Q: What does DFT (r2SCAN) give for an extra Mo atom in amorphous Al2SiO5 (charge +2, mean over cells' lowest sites) (remark: a learned potential made the glass)?
A: The Bader charge of Mo is 1.45 e and the net spin moment is 4 μB.